r²SCAN run on tetragonal CsN3 (I4/mcm) finished: E_f = -0.19 eV/atom [measured: formation enthalpy -9.92 kJ/mol]
r²SCAN run on Ta₄C₃ (R3m, #160) finished: E_f = -0.65 eV/atom
vdW-DF-cx run on orthorhombic InS finished: E_f = -0.56 eV/atom [measured: formation enthalpy -32 kcal/mol (298 K)]
vdW-DF3-opt2 run on ZrTe5 (Cmcm) finished: E_f = -0.48 eV/atom